Calculated properties

PBE0-D3(BJ)/SMD//B3LYP-D4 gives the rupture of the silicon–chlorine bond in Si(OSiH$_{3}$)(OH)$_{2}$-Cl (a molecular model of SiO$_{2}$ with residual chlorine) by the OH⁻ ion in aqueous medium (3 extra explicit H2O, [etchant] = 1 M, direct route, no adduct) (remark: this method missed its lab check; the change with temperature is unreliable) a base-10 logarithm of the per-bond Eyring rate in s⁻¹ at 80 °C and an etchant concentration of 1 mol L⁻¹ of 4.9.